HSE06 gives tetragonal SnPt6Ta [P4/mmm] a lowest zone-centre optic mode frequency (negative when imaginary) of 63.24 1/cm.